Computed values

TaIrSi [F-43m] was studied in r²SCAN, where its lattice constant a equals 5.921 Å, its density equals 12.84 g/cm³ and its mean distance to the nearest neighbour equals 2.564 Å. Within HSE06, KSeO2F [P21/m] (-0.8% uniaxial strain along [100]) is found to have a lattice constant a of 4.499 Å, a lattice constant b of 6.123 Å, a lattice constant c of 7.390 Å, a density of 2.904 g/cm³, a mean distance to the nearest neighbour of 1.923 Å and a shortest distance from Se to its first shell of neighbours of 1.634 Å.